[transition-state theory with Eckart tunneling on PW6B95-D3(BJ)//ωB97X-D3(BJ)] gas-phase reaction Hf(CH3O)3Cp + SiH3NHSiH3 → Hf(N(SiH3)2)(CH3O)3 + CpH, second reactant: a molecular model of an imide bridge; surface modeled: silicon nitride (remark: not checked against measurements): log10(k∞/cm³ molecule⁻¹ s⁻¹) at 100 °C = -29.8, log10(k∞/cm³ molecule⁻¹ s⁻¹) at 200 °C = -27.0, log10(k∞/cm³ molecule⁻¹ s⁻¹) at 300 °C = -25.0, log10(k∞/cm³ molecule⁻¹ s⁻¹) at 400 °C = -23.6
[transition-state theory with Eckart tunneling on r²SCAN-D4//ωB97X-D3(BJ)] gas-phase abstraction pathway from Al(CH₃)₃ + O to Al(CH₂)(CH₃)₂ + OH (remark: in ωB97M-V at 300 °C it's limited by collisions, so only an upper bound; overstated, as the saddle lies below the reactants; the pair may be trapped as a complex): log10(k∞/cm³ molecule⁻¹ s⁻¹) at 100 °C = -9.2, log10(k∞/cm³ molecule⁻¹ s⁻¹) at 200 °C = -9.2, log10(k∞/cm³ molecule⁻¹ s⁻¹) at 300 °C = -9.1, log10(k∞/cm³ molecule⁻¹ s⁻¹) at 400 °C = -9.1
[transition-state theory with Eckart tunneling on r²SCAN-D4//ωB97X-D3(BJ)] homogeneous gas-phase protolytic reaction between MoCl₄F and HF producing MoCl₃F₂ and HCl (remark: the same calculation in ωB97M-V missed its lab check on rates): log10(k∞/cm³ molecule⁻¹ s⁻¹) at 100 °C = -13.1, log10(k∞/cm³ molecule⁻¹ s⁻¹) at 200 °C = -13.1, log10(k∞/cm³ molecule⁻¹ s⁻¹) at 300 °C = -13.0, log10(k∞/cm³ molecule⁻¹ s⁻¹) at 400 °C = -13.0
[transition-state theory with Eckart tunneling on r²SCAN-D4//ωB97X-D3(BJ)] gas-phase reaction Rh(C₂H₄)(acac) + CH₃OH → RhH(C₂H₄)(CH₃O)(acac), acac: acetylacetonate (remark: the same calculation in ωB97M-V missed its lab check on rates; may be far slower at low pressure): log10(k∞/cm³ molecule⁻¹ s⁻¹) at 100 °C = -11.0, log10(k∞/cm³ molecule⁻¹ s⁻¹) at 200 °C = -11.8, log10(k∞/cm³ molecule⁻¹ s⁻¹) at 300 °C = -12.3, log10(k∞/cm³ molecule⁻¹ s⁻¹) at 400 °C = -12.6
[transition-state theory with Eckart tunneling on r²SCAN-D4//ωB97X-D3(BJ)] Pt(CH₂CHCH₂)₂ + CH₃CH₂I → Pt(CH₂CHCH₂)₂(C₂H₅)I (gas phase, oxidative addition) (remark: the same calculation in ωB97M-V missed its lab check on rates; may be far slower at low pressure; backside and radical paths weren't searched): log10(k∞/cm³ molecule⁻¹ s⁻¹) at 100 °C = -30.7, log10(k∞/cm³ molecule⁻¹ s⁻¹) at 200 °C = -27.3, log10(k∞/cm³ molecule⁻¹ s⁻¹) at 300 °C = -25.0, log10(k∞/cm³ molecule⁻¹ s⁻¹) at 400 °C = -23.4
[transition-state theory with Eckart tunneling on r²SCAN-D4//ωB97X-D3(BJ)] exchange reaction WO₂Cl₂(g) + SiH₂I₂(g) → WO₂ClI(g) + SiH₂ClI(g) (remark: not checked against measurements): log10(k∞/cm³ molecule⁻¹ s⁻¹) at 100 °C = -28.9, log10(k∞/cm³ molecule⁻¹ s⁻¹) at 200 °C = -26.0, log10(k∞/cm³ molecule⁻¹ s⁻¹) at 300 °C = -24.2, log10(k∞/cm³ molecule⁻¹ s⁻¹) at 400 °C = -22.8
[transition-state theory with Eckart tunneling on CCSD(T)//ωB97X-D3(BJ)] the gas-phase ligand exchange BBr3 + SiH2Cl2 → BHBr2 + SiHBrCl2 (remark: not checked against measurements; its basis overbinds saddles with such heavy atoms, so the barrier is probably too low): log10(k∞/cm³ molecule⁻¹ s⁻¹) at 100 °C = -27.2, log10(k∞/cm³ molecule⁻¹ s⁻¹) at 200 °C = -24.6, log10(k∞/cm³ molecule⁻¹ s⁻¹) at 300 °C = -22.9, log10(k∞/cm³ molecule⁻¹ s⁻¹) at 400 °C = -21.7
[transition-state theory with Eckart tunneling on PW6B95-D3(BJ)//ωB97X-D3(BJ)] the gas-phase ligand exchange GeH4 + BCl3 → GeH3Cl + BHCl2 (remark: not checked against measurements): log10(k∞/cm³ molecule⁻¹ s⁻¹) at 100 °C = -27.2, log10(k∞/cm³ molecule⁻¹ s⁻¹) at 200 °C = -24.1, log10(k∞/cm³ molecule⁻¹ s⁻¹) at 300 °C = -22.1, log10(k∞/cm³ molecule⁻¹ s⁻¹) at 400 °C = -20.6
[transition-state theory with Eckart tunneling on PBE0-D3(BJ)//ωB97X-D3(BJ)] the gas-phase protolysis Ti(N(CH3)2)2Cl2 + HI → Ti(N(CH3)2)Cl2I + HN(CH3)2 (remark: the same calculation in ωB97M-V missed its lab check on rates; overstated, as the saddle lies below the reactants): log10(k∞/cm³ molecule⁻¹ s⁻¹) at 100 °C = -10.5, log10(k∞/cm³ molecule⁻¹ s⁻¹) at 200 °C = -11.1, log10(k∞/cm³ molecule⁻¹ s⁻¹) at 300 °C = -11.5, log10(k∞/cm³ molecule⁻¹ s⁻¹) at 400 °C = -11.8
[transition-state theory with Eckart tunneling on PBE0-D3(BJ)//ωB97X-D3(BJ)] gas-phase ligand exchange Ti(N(CH3)2)3Cp + Zn(C2H5)2 → Ti(N(CH3)2)2(C2H5)Cp + Zn(N(CH3)2)(C2H5) (remark: not checked against measurements; part of the path wasn't followed, so the barrier may be higher): log10(k∞/cm³ molecule⁻¹ s⁻¹) at 100 °C = -28.8, log10(k∞/cm³ molecule⁻¹ s⁻¹) at 200 °C = -26.5, log10(k∞/cm³ molecule⁻¹ s⁻¹) at 300 °C = -24.9, log10(k∞/cm³ molecule⁻¹ s⁻¹) at 400 °C = -23.7
[transition-state theory with Eckart tunneling on r²SCAN-D4//ωB97X-D3(BJ)] gas-phase ligand exchange NbH3Cp2 + Al(CH3)3 → NbH3(CH3)Cp + Al(CH3)2Cp (remark: not checked against measurements; one step's saddle wasn't found in DFT): log10(k∞/cm³ molecule⁻¹ s⁻¹) at 100 °C = -36.0, log10(k∞/cm³ molecule⁻¹ s⁻¹) at 200 °C = -31.1, log10(k∞/cm³ molecule⁻¹ s⁻¹) at 300 °C = -28.2, log10(k∞/cm³ molecule⁻¹ s⁻¹) at 400 °C = -26.2
[transition-state theory with Eckart tunneling on r²SCAN-D4//ωB97X-D3(BJ)] exchange reaction SiHCl₃(g) + BBr₃(g) → SiBrCl₃(g) + BHBr₂(g) (remark: not checked against measurements): log10(k∞/cm³ molecule⁻¹ s⁻¹) at 100 °C = -29.3, log10(k∞/cm³ molecule⁻¹ s⁻¹) at 200 °C = -26.3, log10(k∞/cm³ molecule⁻¹ s⁻¹) at 300 °C = -24.3, log10(k∞/cm³ molecule⁻¹ s⁻¹) at 400 °C = -22.9
[transition-state theory with Eckart tunneling on ωB97M-V//ωB97X-D3(BJ)] homogeneous gas-phase silylation step PtCl₂(CO)₂ + Si₂Cl₆ → Pt(SiCl₃)Cl(CO)₂ + SiCl₄ (remark: not checked against measurements): log10(k∞/cm³ molecule⁻¹ s⁻¹) at 100 °C = -42.5, log10(k∞/cm³ molecule⁻¹ s⁻¹) at 200 °C = -36.9, log10(k∞/cm³ molecule⁻¹ s⁻¹) at 300 °C = -33.2, log10(k∞/cm³ molecule⁻¹ s⁻¹) at 400 °C = -30.6
[transition-state theory with Eckart tunneling on PBE0-D3(BJ)//ωB97X-D3(BJ)] exchange reaction SiF₄(g) + SiCl₄(g) → SiClF₃(g) + SiCl₃F(g) (remark: not checked against measurements): log10(k∞/cm³ molecule⁻¹ s⁻¹) at 100 °C = -38.2, log10(k∞/cm³ molecule⁻¹ s⁻¹) at 200 °C = -33.1, log10(k∞/cm³ molecule⁻¹ s⁻¹) at 300 °C = -29.8, log10(k∞/cm³ molecule⁻¹ s⁻¹) at 400 °C = -27.4
[transition-state theory with Eckart tunneling on r²SCAN-D4//ωB97X-D3(BJ)] gas-phase abstraction channel Co(tmeda)Cl₂ + NH₂ → Co(CH₃N(CH₂)CH₂CH₂N(CH₃)CH₃)Cl₂ + NH₃, tmeda: tetramethylethylenediamine (remark: not checked against measurements): log10(k∞/cm³ molecule⁻¹ s⁻¹) at 100 °C = -15.8, log10(k∞/cm³ molecule⁻¹ s⁻¹) at 200 °C = -15.7, log10(k∞/cm³ molecule⁻¹ s⁻¹) at 300 °C = -15.6, log10(k∞/cm³ molecule⁻¹ s⁻¹) at 400 °C = -15.5
[transition-state theory with Eckart tunneling on PW6B95-D3(BJ)//ωB97X-D3(BJ)] homogeneous gas-phase protolytic reaction between GaFI₂ and HI producing GaI₃ and HF (remark: the same calculation in ωB97M-V missed its lab check on rates; overstated, as the saddle lies below the reactants): log10(k∞/cm³ molecule⁻¹ s⁻¹) at 100 °C = -12.5, log10(k∞/cm³ molecule⁻¹ s⁻¹) at 200 °C = -12.7, log10(k∞/cm³ molecule⁻¹ s⁻¹) at 300 °C = -12.9, log10(k∞/cm³ molecule⁻¹ s⁻¹) at 400 °C = -12.9
[transition-state theory with Eckart tunneling on ωB97M-V//ωB97X-D3(BJ)] exchange reaction RhCl(PF₃)₂(g) + SiH(CH₃)₃(g) → RhH(PF₃)₂(g) + SiCl(CH₃)₃(g) (remark: not checked against measurements; one step's saddle wasn't found in DFT; overstated, as the saddle lies below the reactants): log10(k∞/cm³ molecule⁻¹ s⁻¹) at 100 °C = -9.5, log10(k∞/cm³ molecule⁻¹ s⁻¹) at 200 °C = -9.6, log10(k∞/cm³ molecule⁻¹ s⁻¹) at 300 °C = -10.2, log10(k∞/cm³ molecule⁻¹ s⁻¹) at 400 °C = -10.9
[transition-state theory with Eckart tunneling on ωB97M-V//ωB97X-D3(BJ)] the gas-phase abstraction Rh(MeCp)(chd) + CH3 → Rh(cyclo[C(CH2)CHCHCHCH])(chd) + CH4, chd: 1,3-cyclohexadiene (remark: not checked against measurements): log10(k∞/cm³ molecule⁻¹ s⁻¹) at 100 °C = -19.0, log10(k∞/cm³ molecule⁻¹ s⁻¹) at 200 °C = -18.0, log10(k∞/cm³ molecule⁻¹ s⁻¹) at 300 °C = -17.2, log10(k∞/cm³ molecule⁻¹ s⁻¹) at 400 °C = -16.6
[transition-state theory with Eckart tunneling on r²SCAN-D4//ωB97X-D3(BJ)] exchange reaction GeCl₄(g) + Ga(CH₃)₃(g) → GeCl₃CH₃(g) + Ga(CH₃)₂Cl(g) (remark: not checked against measurements): log10(k∞/cm³ molecule⁻¹ s⁻¹) at 100 °C = -25.1, log10(k∞/cm³ molecule⁻¹ s⁻¹) at 200 °C = -22.9, log10(k∞/cm³ molecule⁻¹ s⁻¹) at 300 °C = -21.5, log10(k∞/cm³ molecule⁻¹ s⁻¹) at 400 °C = -20.5
[transition-state theory with Eckart tunneling on PBE0-D3(BJ)//ωB97X-D3(BJ)] the gas-phase protolysis MoO(CH3O)Cl3 + CH3OH → MoO(CH3O)2Cl2 + HCl (remark: the same calculation in ωB97M-V missed its lab check on rates): log10(k∞/cm³ molecule⁻¹ s⁻¹) at 100 °C = -14.7, log10(k∞/cm³ molecule⁻¹ s⁻¹) at 200 °C = -14.7, log10(k∞/cm³ molecule⁻¹ s⁻¹) at 300 °C = -14.6, log10(k∞/cm³ molecule⁻¹ s⁻¹) at 400 °C = -14.5
[transition-state theory with Eckart tunneling on PBE0-D3(BJ)//ωB97X-D3(BJ)] the gas-phase protolysis Ti(CH3)2Cp2 + HCOOH → Ti(HCOO)(CH3)2Cp + CpH (remark: the same calculation in ωB97M-V missed its lab check on rates; part of the path wasn't followed, so the barrier may be higher): log10(k∞/cm³ molecule⁻¹ s⁻¹) at 100 °C = -26.1, log10(k∞/cm³ molecule⁻¹ s⁻¹) at 200 °C = -23.8, log10(k∞/cm³ molecule⁻¹ s⁻¹) at 300 °C = -22.2, log10(k∞/cm³ molecule⁻¹ s⁻¹) at 400 °C = -21.0
[transition-state theory with Eckart tunneling on r²SCAN-D4//ωB97X-D3(BJ)] exchange reaction CoCl₂(g) + SiH(CH₃)₃(g) → CoHCl(g) + SiCl(CH₃)₃(g) (remark: not checked against measurements): log10(k∞/cm³ molecule⁻¹ s⁻¹) at 100 °C = -18.7, log10(k∞/cm³ molecule⁻¹ s⁻¹) at 200 °C = -17.6, log10(k∞/cm³ molecule⁻¹ s⁻¹) at 300 °C = -16.9, log10(k∞/cm³ molecule⁻¹ s⁻¹) at 400 °C = -16.4
[transition-state theory with Eckart tunneling on r²SCAN-D4//ωB97X-D3(BJ)] gas-phase abstraction pathway from Al(C₂H₅)₃ + H to Al(CH₃CH)(C₂H₅)₂ + H₂: log10(k∞/cm³ molecule⁻¹ s⁻¹) at 100 °C = -9.1, log10(k∞/cm³ molecule⁻¹ s⁻¹) at 200 °C = -9.2, log10(k∞/cm³ molecule⁻¹ s⁻¹) at 300 °C = -9.3, log10(k∞/cm³ molecule⁻¹ s⁻¹) at 400 °C = -9.4
[transition-state theory with Eckart tunneling on PW6B95-D3(BJ)//ωB97X-D3(BJ)] gas-phase abstraction pathway from SiHCl₃ + O to SiCl₃ + OH: log10(k∞/cm³ molecule⁻¹ s⁻¹) at 100 °C = -11.4, log10(k∞/cm³ molecule⁻¹ s⁻¹) at 200 °C = -11.5, log10(k∞/cm³ molecule⁻¹ s⁻¹) at 300 °C = -11.5, log10(k∞/cm³ molecule⁻¹ s⁻¹) at 400 °C = -11.5